DFT results

compound  theory  remark  result
amorphous In54Zn33Ga13 oxide  r²SCAN+rVV10  a learned potential made the glass  dens. 6.375 g/cm^3; Young's modulus E 97.661 GPa; mean coordination of the cations 5.043; average bond length 2.081 angstrom; ΔE_form -1.731 eV atom⁻¹
non-crystalline AsSbSe (atomic ratio As:Sb:Se = 43:9:48)  a learned potential  -  dens. 4.469 g/cm^3; atomic density (N) 33.192 atoms/nm³; mean coordination number (MCN) 2.543
non-crystalline B–Al–Si–O (15.8 at.% B, 15.4 at.% Al, 7.3 at.% Si and 61.5 at.% O)  r²SCAN+rVV10  a learned potential made the glass  dens. 2.472 g/cm^3; Young's modulus E 83.233 GPa; mean coordination of the cations 3.806; average bond length 1.623 angstrom; ΔE_form -2.860 eV atom⁻¹
amorphous Co65B19Nb16  DFT-r2SCAN  a learned potential made the glass  mass density ρm 8.44 g/cm^3